According to DFT-PBEsol, VWCN (P3m1) (-1.6% uniaxial strain along [1-100]) has a DOS near EF (about ±0.2 eV) of 0.555 states/eV per atom, a strain energy of 3.365 meV atom⁻¹ and a σ (uniaxial, tension positive) of -7.199 GPa. At the OFR2 level, VNi2Ge (I4/mmm) shows a DOS near EF (about ±0.2 eV) of 1.054 states/eV per atom, a mean magnitude of the group velocity on the Fermi surface of 1.778 10⁵ m/s, a spin polarization near the Fermi level of 35.66 % and a maximum spin magnetic moment on a single atom of 0.774 Bohr magnetons. At the GAM level, La3Pt2CuIn3 (P-62m) shows a DOS near EF (about ±0.2 eV) of 0.637 states/eV per atom. According to DFT-PBEsol, Hf5Al2N3 (R-3m) has a DOS near EF (about ±0.2 eV) of 0.341 states/eV per atom, a VRH shear modulus G of 125.5 GPa, a Young's modulus E in the Hill approximation of 305.4 GPa, a single-crystal elastic constant C11 of 348.4 GPa, a single-crystal elastic constant C12 of 90.74 GPa and a single-crystal elastic constant C13 of 110.6 GPa. According to DFT (r2SCAN), TiNbNi2Zn2 (P-3m1) has a DOS near EF (about ±0.2 eV) of 0.455 states/eV per atom. At the v2-sregTM level, TaCr8 (I4/mmm) (+3.38% shear strain between [100] and [001]) shows a DOS near EF (about ±0.2 eV) of 0.596 states/eV per atom. According to PBEsol+SOC, Fe3PtO (Pm-3m) (spins parallel) has a DOS near EF (about ±0.2 eV) of 0.888 states/eV per atom, a maximum spin magnetic moment on a single atom of 2.459 Bohr magnetons and a maximum on-site orbital magnetic moment (absolute value) of 0.121 Bohr magnetons. According to r2SCAN+rVV10, Ru3Ge (Fm-3m) has a DOS near EF (about ±0.2 eV) of 0.946 states/eV per atom, a mean magnitude of the group velocity on the Fermi surface of 2.646 10⁵ m/s, a spin polarization near the Fermi level of 25.59 % and a maximum spin magnetic moment on a single atom of 1.727 Bohr magnetons. At the r2SCAN+rVV10 level, WIr2 (C2/m) shows a DOS near EF (about ±0.2 eV) of 0.794 states/eV per atom. At the WC level, Ca2ReO4 (I4/mmm) shows a DOS near EF (about ±0.2 eV) of 0.270 states/eV per atom. According to DFT (r2SCAN), HfTa3Nb4 (Cmmm) has a DOS near EF (about ±0.2 eV) of 1.492 states/eV per atom. At the DFT-PBEsol level, Pt7Pd (Fm-3m) (+1.5% biaxial strain in the (001) plane) shows a DOS near EF (about ±0.2 eV) of 1.856 states/eV per atom, a strain energy of 5.121 meV atom⁻¹ and a ⟨σ∥⟩ (tension positive) of 3.408 GPa. At the DFT (LDA) level, Nb6GeSb (Pm-3) (remark: doubtful: the average over energy may be far from the value at the Fermi level itself, and can even change the other way) shows a DOS near EF (about ±0.2 eV) of 1.183 states/eV per atom. According to rSCAN, Ti3PtSi4 (Pm) (+1.5% uniaxial strain along [001]) has a DOS near EF (about ±0.2 eV) of 0.557 states/eV per atom. At the hybrid DFT (HSE06) level, EuLi4P3 (P4/mmm) shows a DOS near EF (about ±0.2 eV) of 0.244 states/eV per atom, a spin polarization near the Fermi level of -7.69 %, a VRH shear modulus G of 34.62 GPa, a Young's modulus E in the Hill approximation of 81.92 GPa, a single-crystal elastic constant C11 of 87.85 GPa and a single-crystal elastic constant C12 of 30.59 GPa. According to AM05, NbRuCo (P6_3/mmc) has a DOS near EF (about ±0.2 eV) of 0.736 states/eV per atom. At the WC level, Co3Ni (P-6m2) (at 8 GPa) shows a DOS near EF (about ±0.2 eV) of 0.940 states/eV per atom, a mean magnitude of the group velocity on the Fermi surface of 3.084 10⁵ m/s, a spin polarization near the Fermi level of -65.73 %, a maximum spin magnetic moment on a single atom of 1.618 Bohr magnetons and an orbital part of the moment on the most strongly magnetic element of 0.075 Bohr magnetons. According to MN12-SX, NiAl5 (P-3m1) has a DOS near EF (about ±0.2 eV) of 0.321 states/eV per atom. According to DFT (r2SCAN), Cu2AgSn6 (C2/m) (on the lattice of Au2AgSn6) (remark: doubtful: the k-mesh, or the interpolation on it, may be too coarse) has a DOS near EF (about ±0.2 eV) of 0.397 states/eV per atom. According to DFT (r2SCAN), MgRhCo2C (P4/mmm) has a DOS near EF (about ±0.2 eV) of 0.501 states/eV per atom, a spin polarization near the Fermi level of 3.88 % and a maximum spin magnetic moment on a single atom of 1.263 Bohr magnetons. At the DFT (LDA) level, HfSn2 (Cmcm) (+4.5% shear strain between [001] and [010]) shows a DOS near EF (about ±0.2 eV) of 0.390 states/eV per atom. According to DFT-PBEsol, FeCo2PtN (P4/mmm) (at 9 GPa) has a DOS near EF (about ±0.2 eV) of 0.856 states/eV per atom, a spin polarization near the Fermi level of -52.22 %, a maximum spin magnetic moment on a single atom of 2.513 Bohr magnetons, a magnetocrystalline anisotropy energy E_MCA (positive favors an easy axis) of -0.030 meV atom⁻¹, a uniaxial magnetocrystalline anisotropy constant Ku (positive for easy axis) of -0.465 MJ/m³ and an orbital part of the moment on the most strongly magnetic element of 0.033 Bohr magnetons. According to HSE06+D3(BJ), TaPtS2Se2 (Cm) has a DOS near EF (about ±0.2 eV) of 0.414 states/eV per atom. According to hybrid DFT (HSE06), CaLaGaGe (Amm2) (on the lattice of CaLaGaSi) has a DOS near EF (about ±0.2 eV) of 0.324 states/eV per atom, a mean magnitude of the group velocity on the Fermi surface of 4.227 10⁵ m/s, a VRH shear modulus G of 38.83 GPa, a Young's modulus E in the Hill approximation of 95.60 GPa, a Poisson's ratio (Hill) of 0.231 and a vL (polycrystal) of 4.660 km s⁻¹.